[DFT-PBEsol] GeC3O8 [#5]: transverse speed of sound in a polycrystal = 4.573 km/s, elastic Debye temperature = 723.6 K
[DFT-PBEsol] cuprite (Cu2O) (remark: doubtful): transverse speed of sound in a polycrystal = 0.922 km/s, elastic Debye temperature = 135.2 K [expt.: Debye temperature = 187.8 K (cubic, single crystal, 293 K, from elastic constants, from Hill average of single-crystal elastic constants, ultrasonic pulse)]
[DFT-PBE] TaTiN2 [#141]: transverse speed of sound in a polycrystal = 3.950 km/s, elastic Debye temperature = 603.6 K
[DFT-PBEsol] AlN [Fm-3m]: transverse speed of sound in a polycrystal = 7.452 km/s, elastic Debye temperature = 1206 K [expt.: AlN (P63mc): transverse speed of sound = 6.27 km/s (typical polycrystalline ceramic, density 3.23 g/cm3), Debye temperature = 1150 K (298 K)]